DFT results

DD-RSH-CAM run on α-SnO [P4/nmm], interstitial N finished: dNN(N–Sn) at q = -1 = 1.97 Å